DFT results

At the ωB97M-V//r2SCAN+rVV10 level, the reaction GaCl3(g) → GaCl2* + Cl* (dissociative adsorption; GaCl2 goes to the As atom and Cl to the Ga atom) at two bonded surface atoms (bare Ga and bare As) on bare GaAs(110) (slab model with a 1.35 nm² lateral cell) (remark: r2SCAN+rVV10 missed its lab check on barriers) shows an activation energy from the adsorbed state of 0.78 eV, an energy of the transition state above the separated reactants of -1.49 eV and a reverse activation barrier Ea(rev) of 0.33 eV.
According to PBEsol on rescaled r2SCAN geometries, a freestanding 1.94-nm-diameter nanowire oriented along the [110] direction of cobalt disilicide (CoSi2) (space group Fm-3m) (89-atom Co30Si59 repeat unit, axial transport at 300 K) (remark: not checked against measurements) has a ballistic Landauer conductance at μ − EF = -0.2 eV of 26.8 G₀, a ballistic Landauer conductance at μ − EF = -0.1 eV of 24.4 G₀, a ballistic Landauer conductance at μ − EF = +0.1 eV of 23.2 G₀ and a ballistic Landauer conductance at μ − EF = +0.2 eV of 23.7 G₀.
At the optB86b-vdW on r2SCAN geometries level, vacancy-mediated Ga diffusion in Al3Ni2 (space group P-3m1) (on the Ni sublattice, in a pair with one Ni vacancy) (remark: the same calculation in r2SCAN missed its lab check; the whole cell distorts, so it may depend on the cell's size; an upper bound) shows an activation energy for diffusion with a frozen-in vacancy concentration of 2.46 eV.
According to r2SCAN+rVV10, one H2 molecule in amorphous phase of GeSe2 (at one cell's bottleneck, in a ring of 11 Ge and 11 Se atoms, centred 2.54 Å from the nearest atom of the undisturbed glass, closest contact H to Se 2.60 Å) (remark: a learned potential made the glass) has a jump distance of 3.8 Å, a max net atomic shift over the hop (glass atoms only) of 0.4 Å, a migration energy Em for that individual jump from its shallower side, computed with coarser settings of 0.08 eV and a ΔE‡ for that one hop from the deeper to the shallower site (coarser settings) of 0.31 eV.
According to rev-vdW-DF2, a single Co adatom on monolayer h-BN under 1.5% of biaxial tension (remark: the same calculation in r2SCAN+rVV10 missed its lab check on barriers; a closer site of lower spin may have been missed) has a hopping diffusion barrier E_hop along the lowest-barrier direction of 0.126 eV.
According to optB86b-vdW on r2SCAN geometries, Cu_Al in AlOs (space group Pm-3m) (remark: not checked against measurements) has a dissolution energy of Cu with elemental bulk Cu and Al as reference states of 2.02 eV.
At the r2SCAN ΔSCF on r2SCAN+rVV10 geometries level, a surface Cu atom (bonded to 9 Cu, and to Si and Br of the adsorbate; 0.1 Å above the adsorbate-free surface's top heavy atom) beside reacted SiH2Br2 (split into BrH2Si (on Cu) and Br (on Cu)) on uncovered (111) face of copper (θ = 1.14 nm⁻²) (remark: its lab check passed, but had no case like this; other products may be lower) shows a Cu 2p3/2 core-level binding energy relative to EF (calibrated against one experimental peak) of 932.81 eV, a Cu 2p3/2 core-level shift with respect to the substrate line of 0.01 eV, an initial-state contribution to the Cu 2p3/2 core-level shift relative to the substrate peak of -0.07 eV and a screening component of the substrate-referenced copper 2p3/2 binding-energy shift of 0.08 eV.
According to r2SCAN+rVV10, a ferroelectric Pca2_1 Hf0.5Zr0.5O2(001) film sandwiched between Ta-terminated TaN(111) electrodes under short-circuit conditions (8 cation planes thick, ordered alloy, rock-salt TaN strained to fit the film, abrupt single-domain model, polarization counted from cubic fluorite, with 1/2 O removed for each outermost cation at its top interface, polarized away from the top interface, at the interface that the polarization points toward) (remark: not checked against measurements; an electrode reconstructed) has a number of contacts per unit area between film O and electrode Ta atoms of 10.1 per nm², a shortest distance from a film oxygen atom to an electrode tantalum atom of 2.00 Å, a ⟨d⟩ of O(film)–Ta(electrode) contacts of 2.13 Å, a number of contacts per unit area between film Zr and electrode Ta atoms of 15.1 per nm², a shortest distance from a film zirconium atom to an electrode tantalum atom of 2.91 Å and a ⟨d⟩ of Zr(film)–Ta(electrode) contacts of 3.32 Å.
According to DD-r2SCAN, Al_C-Ge_C in cubic diamond (carbon) (charge-state-specific ground-state geometry) (remark: the pair may not be bound) has a (0/-1) acceptor level above the valence band of 3.29 eV, a pressure coefficient of ε(0/-1) − EV of 10 meV/GPa and a d[EC − ε(0/-1)]/dP of -5 meV/GPa.
At the HSE06 level, an O vacancy near the interface of amorphous ZrO2 on amorphous Al2O3 (5.2 Å into the amorphous Al2O3 from interface 1, at a site bonded to 3 Al, Fermi level at the VBM of amorphous ZrO2, against O2 molecules) (remark: one site in one model; a nearby site is lower; a lower state of another sort isn't counted; a lower structure may be missing; not checked against measurements) shows an E^f (q = +2) of 1.47 eV.
According to LAK on r2SCAN geometries, an O atom (bonded to 2 In and 1 Ga; 3.74 Å from the defect) at interstitial H (charge +1; as a hydroxyl; nearest metals In at 2.5 Å, In at 2.6 Å, In at 2.8 Å, Ga at 2.8 Å and In at 3.1 Å) in amorphous In-Ga oxide (In:Ga = 2:1) (remark: such values missed their lab check; a learned potential made the glass) has a C_Q (e²qQ/h) of ¹⁷O of 4.80 MHz.
According to ωB97M-V/SMD//B3LYP-D4, the second intermediate in the aqueous cleavage of the Si-Si bond of SiH3-SiH3 (a cluster model of silicon) by OH⁻ (no further explicit waters, etchant at 1 mol/L, associative path; at this point: with the bond broken and a new group on the center) has an IAO-derived charge of the silicon center of 1.02 e, an intrinsic atomic orbital (IAO) charge of the departing silicon of -0.28 e and a Wiberg bond order of the new Si–O bond of 0.78.
According to r2SCAN, Si-site Pt complexed with H in the vicinity of the Si(001)–Si4O5N2 interface (at a depth of 3.4 Å in the Si from interface 1) (remark: one site in one model; not checked against measurements) has an Eb(H) at constant q = +1 (vs. free H atom, Eb > 0 means bound) of 2.43 eV, an Eb(H) at constant q = 0 (vs. free H atom, Eb > 0 means bound) of 2.29 eV, an Eb(H) at constant q = -1 (vs. free H atom, Eb > 0 means bound) of 2.50 eV, an Eb(H) at constant q = -2 (vs. free H atom, Eb > 0 means bound) of 2.45 eV, a binding energy relative to an isolated H atom with the Fermi level at the Si valence band maximum (positive = bound) of 2.37 eV and a binding energy referenced to a single H atom in vacuum (Fermi level midway between the Si VBM and CBM, positive for exothermic binding) of 2.29 eV.
At the harmonic transition-state theory on rev-vdW-DF2 level, the reaction CH3C(CH2)CH2* → tmm* + H* on Al/Cu-terminated η2-CuAl(001) (axes b < c < a) (tmm: trimethylenemethane) (remark: this method missed its lab check on barriers; the barrier may be too low, as DFT didn't follow the whole path) shows a log10 of the rate constant of the forward reaction in s⁻¹ at 200 °C of 4.6, a log10 of the rate constant of the forward reaction in s⁻¹ at 300 °C of 6.0, a log10 of the rate constant of the forward reaction in s⁻¹ at 400 °C of 6.9 and a log10 of the reverse reaction rate per site in s⁻¹ at unit coverages and 300 °C of 3.3.
According to DD-PBE0, O_i in amorphous In2O3 (site where the 0 charge state forms a peroxide anion, each O coordinated to two In, at 2.12 and 2.20 Å for one O and 2.17 and 2.21 Å for the other) (remark: a learned potential made the glass; not checked against measurements, and a related check on crystals missed; a single hole may be bound too weakly; one site in one model; includes a lasting rearrangement of the glass) has a (0/-1) acceptor level below the conduction band of 0.57 eV, a (-1/-2) double acceptor level below the conduction band of 1.35 eV, a (0/-1) acceptor level above the valence band of 2.10 eV and a (-1/-2) double acceptor level above the valence band of 1.32 eV.
At the rev-vdW-DF2//r2SCAN+rVV10 level, the etch step (*Ge)SiCl3 + *Ge-Cl → *Ge + *Ge + SiCl4(g) (SiCl4 leaving, with a neighbour's Cl; once the site has reacted with 2 Cl2) on Cl-terminated Si0.5Ge0.5(100)-(2×1) with one Cl per dimer atom (at the Si that starts bonded to Cl at 2.07, Cl at 2.07, Cl at 2.08, Cl at 2.68 and Ge at 2.55 Å, whose 2.55 Å bond breaks, 1.22 nm² cell) (remark: r2SCAN+rVV10 missed its lab check on barriers; includes the strain of a crowded layer; one random arrangement of the alloy) shows an activation energy barrier of 0.18 eV and an overall activation energy (maximum energy rise from any state to any later state, desorption included) of 0.32 eV.
At the rev-vdW-DF2 with spin-orbit coupling level, monolayer H-WTe2 on a polar CuInP2S6 monolayer (√3×√3 on 1×1 cells, rotated by 30°, the polar layer strained to fit, as the polar layer's dipole switches from away from H-WTe2 to toward it) (remark: not checked against measurements; rough, as the gap is nearly or fully closed) shows a change in the valence band offset (H-WTe2's edge minus the polar layer's) of -0.276 eV and a change in the mean electrostatic potential at H-WTe2's atoms relative to the polar layer's of 0.401 V.
According to HSE06-D3(BJ)//r2SCAN+rVV10, the reaction Ga(CH3)3(g) → Ga(CH3)2* + CH3* (dissociative adsorption; Ga(CH3)2 goes to the N rest atom and CH3 to the In adatom) at an adatom and the nearest rest atom (bare In and bare N) on clean InN(000-1)-2×2 with In adatoms (1.30 nm² cell) (remark: not checked against measurements) has a binding energy before reaction (negative if bound) of -2.62 eV and an energy of the product relative to the separated reactants of -3.63 eV.
According to r2SCAN, B_C-Mg_Si in 4H-silicon carbide (on the quasi-cubic site of C and the quasi-cubic site of Si, net spin 1 μB at charge -2 and 0 μB at charge -3) (remark: the pair isn't bound at some charges; one charge would lose its carrier to a band; this method missed its lab check) has a (-2/-3) triple acceptor level above the valence band of 2.68 eV and a (-2/-3) triple acceptor level below the conduction band of -0.07 eV.
According to RPBE, Mo5 cluster adsorbed on clean IrO2(110) (lowest-energy structure found, unreacted with the surface) (remark: the same calculation in r2SCAN+rVV10 missed its lab check; may include a change of the surface itself; rests on an intact structure that is metastable against reacting with the surface; the thin slab distorts) has an energy gain per atom on clustering of isolated adatoms (positive if clustering is favourable) of 0.51 eV and an adatom detachment energy (one atom, final state an isolated adatom) of 0.49 eV.
At the rev-vdW-DF2 level, an ordered monolayer of the alcohol C4H10O (R-OH → RO* + H*, R = butyl, H* on a surface anion) on bare monoclinic ZrO2(-111) (4.51 molecules per nm², 2 per cell) (remark: protons moved, so the layer isn't quite the equation's product) shows a gauche defect count of the molecular tails of 0 per cell, a mean count of surface attachment bonds of 1 per molecule and an average distance from the adsorbate's O to the surface Zr atoms it is bonded to of 2.21 Å.
At the HSE06 on r2SCAN geometries level, an In atom (bonded to 6 O at 2.08 to 2.47 Å) in a-In–Ga–Zn–O with cation ratio In:Ga:Zn = 2:3:1 (quenched sample no. 3, free of defects) (remark: such values missed their lab check, which had only other elements; a learned potential made the glass) shows a ¹¹⁵In C_Q of -92 MHz.
At the rev-vdW-DF2//r2SCAN+rVV10 level, the reaction O-Zr(C5H5)(NMe2)2* + H2 → O-ZrH(C5H5)(NMe2)* + HNMe2 (co-reactant's ligand exchange; following O-H* + ZrCp(NMe2)3 → O-Zr(C5H5)(NMe2)2* + HNMe2; the grafted Zr is bonded to one O of the surface) on hydroxylated α-cristobalite SiO2(101) (single silanols, 4.9 OH/nm²) (simulation box cross-sectional area: 1.63 nm2) (remark: not checked against measurements) shows an initial-state adsorption energy ΔE_ads (negative if energetically favourable) of -0.09 eV and an energy of the separated products relative to the separated reactants for the best site identified of 1.02 eV.
According to LAK on r2SCAN geometries, an O atom (bonded to 1 In, 1 Ga and 1 Zn; 3.77 Å from the defect) at interstitial H (charge -1; as a hydroxyl; nearest metals Ga at 2.3 Å, Zn at 2.4 Å, In at 2.9 Å, Zn at 3.1 Å and In at 3.3 Å) in a-In–Ga–Zn–O with cation ratio In:Ga:Zn = 2:1:2 (remark: such values missed their lab check; a learned potential made the glass; the structure isn't a minimum in HSE06; metals trap two of the electrons, and in HSE06 such forms are almost never as stable as charge +1; includes a lasting rearrangement of the glass) has a C_Q (e²qQ/h) of ¹⁷O of 4.84 MHz.
At the HSE06 (relaxed in HSE06) level, O-site Cl in amorphous In-Zn mixed oxide ([In]:[Zn] = 1:5) (site average) (remark: a learned potential made the glass; not checked against measurements; the sites that gave a value needn't be typical; some of the neutral vacancies are shallow in r2SCAN, and may ionise in a larger cell) shows a Fermi level, counted upwards from the conduction band minimum, at which the ion takes two electrons and parts into a neutral O vacancy and a distant ion (charge +1) of 0.85 eV.
According to ωB97M-V//PBE0-D3(BJ), the gas-phase reaction Cu(acac)(NCMe) → Cu(acac) + MeCN (NCMe: acetonitrile, acac: acetylacetonato) (remark: this method missed its lab check) has a Gibbs free energy of reaction at 700 K and 1 bar of 11 kJ/mol.
According to rev-vdW-DF2, CH3C(CH2)NH2 adsorbed on the (010) surface of NiSi with mixed Ni/Si termination (lattice parameters b < a < c) has a ΔZPE of adsorption of 0.07 eV, a net atoms-in-molecules (AIM) charge of the adsorbate of -1.13 e, a work-function difference between the surface with and without the adsorbate, one adsorbate per 1.16 nm² of -0.77 eV and a maximum harmonic vibrational wavenumber of the adsorbate of 3317 1/cm.
At the r2SCAN level, an O atom (bonded to 2 In, 1 Ga and 1 Zn; 2.86 Å from the defect) at an O vacancy (charge +2; the missing O was bonded to 2 In, 1 Ga and 1 Zn; nearest metals In at 2.4 Å, In at 2.5 Å, Ga at 2.6 Å, Zn at 2.9 Å and Zn at 3.0 Å) in a-In–Ga–Zn–O with cation ratio In:Ga:Zn = 3:2:1 (remark: such values missed their lab check; a learned potential made the glass) shows a C_Q (e²qQ/h) of ¹⁷O of -2.23 MHz and an asymmetry parameter η of the electric field gradient tensor of 0.55.
According to DD-PBE0 on HSE06 geometries, Cl on O's site in cubic Y2O3 (space group Ia-3) (charge -1, spin 1, about C1 symmetry, nucleus: Y with 6 O at 2.23 to 2.38 Å, 3.47 Å from the atom with the most spin) (remark: hardly checked against measurements for such a metal; the orbital term is left out, and may be large; the isotropic part lacks core polarization) has an isotropic part of the ⁸⁹Y hyperfine tensor of -8.68 MHz and an A_dip(⁸⁹Y) (A∥ = A_iso + 2A_dip) of -1.27 MHz.
At the ωB97M-V/SMD//B3LYP-D4 level, the aqueous reaction S(O)2(OH)(OOH) + SiH2(OH)(AsH2) → H2SO4 + SiH2(OH)(OAsH2) (undissociated molecules at 1 mol/L in pure water, no explicit solvent) (remark: checked against only a few measurements) shows a reaction free energy at 25 °C of -410.5 kJ/mol and an electronic reaction energy of -415.3 kJ/mol.
At the HSE06 level, La_Hf-Si_Hf in m-hafnia (charge 0, spin 1/2, about C1 symmetry, nucleus: La with 7 O at 2.22 to 2.60 Å, part of the defect, 4.41 Å from the atom with the most spin) (remark: a lower, rearranged state exists; the isotropic part lacks core polarization) shows a ¹³⁹La isotropic hyperfine coupling constant of 35.8 MHz and a ¹³⁹La dipolar hyperfine term A_dip (A∥ = A_iso + 2A_dip) of 9.62 MHz.
According to PBEsol on r2SCAN+rVV10 geometries, a zero-bias MIM junction of FE HfO2(001) (Pca2_1) with W(110) on both sides (8 cation planes thick, bcc W strained to fit the film, abrupt single-domain model, polarization counted from cubic fluorite, with 1/2 O added and 1/2 H added for each outermost cation at its top interface, polarized away from the top interface) (remark: not checked against measurements; includes any change in the interface's reconstruction) has a ΔE (stoichiometric to hydroxylated interface, O2 and H2 references, 0 K, uncorrected) of -4.43 eV per OH added.